Computed values

At the HSE06 on r²SCAN geometries level, a Zn atom (bonded to 4 O; 3.21 Å from the defect) at an O vacancy (charge +2; the missing O was bonded to 1 In, 1 Ga and 2 Zn; nearest metals Ga at 2.4 Å, In at 2.5 Å, Zn at 2.5 Å, Zn at 2.8 Å and Ga at 3.2 Å) in amorphous InGaZnO4 of low density (5.53 g/cm³) (remark: such values missed their lab check; a learned potential made the glass) shows a ⁶⁷Zn quadrupole coupling C_Q (eQV_zz/h) of 38.0 MHz.